DFT results

When ordered Sb2TeSe0.25S1.75 (Pm, #6) is calculated with r2SCAN+rVV10 (remark: doubtful: it includes the strain energy of another functional's geometry), the enthalpy of mixing ΔH_mix from the Pm end members Sb8Se5S7 and Sb8Te5S7 is 0.723 meV/atom.